compound, case, method, remark, intensity-weighted band centre (harmonic) [cm-1]
(101) surface of α-cristobalite SiO2 with 4.9 Q³ silanols/nm², "band of the bend of OH bonded to Si (mixed with the Si-O stretch of OH bonded to Si; motion of the slab's own bonds; the lower in wavenumber of 2 such; 3 modes per cell) at the reacting site after the step Zn-O-H* + HfCl4 → Zn-O-HfCl3* + HCl (earlier: ZnMe2 binds at O-H and loses Me as CH4, then H2O replaces the grafted group's Me with OH, releasing CH4), simulation cell of 1.6 nm²", DFT (PBEsol), such values missed their lab check in r2SCAN+rVV10; the product may have lower forms, 890